DFT results

[r2SCAN] hexagonal Y₃B₂ (P-6m2) (remark: the magnetic order is undecided): magnetic moment = 0.1 Bohr magnetons per atom
[r2SCAN] orthorhombic CaSc₂Ni (Pmc2₁): magnetic moment = 0.1 Bohr magnetons per atom
[r2SCAN] tetragonal MnPdGa₄(100) (I4/mmm): E_surf = 1.0 J/m^2
[r2SCAN] rhombohedral Nb₄B (R-3m): volumetric mass density = 7.87 g/cm3, formation energy ΔEcp relative to the most competing phases = 265 meV atom⁻¹, cohesive energy per atom = 6.48 eV/atom, D(EF) = 0.79 per eV per atom
[r2SCAN] rhombohedral Ca₂OSe (R-3m): formation enthalpy = -2.6 eV/atom
[r2SCAN] trigonal PdCuC (P-3): volumetric mass density = 8.41 g/cm3, formation energy ΔEcp relative to the most competing phases = 44 meV atom⁻¹, cohesive energy per atom = 5.24 eV/atom, D(EF) = 0.30 per eV per atom
[r2SCAN+U] CoWBO6 (C2): formation energy ΔEcp relative to the most competing phases = 79 meV atom⁻¹
[r2SCAN] hexagonal Be₁₉SiO₂N₁₀ (P6₃/mmc): volumetric mass density = 2.69 g/cm3, formation energy ΔEcp relative to the most competing phases = 225 meV atom⁻¹, cohesive energy per atom = 5.17 eV/atom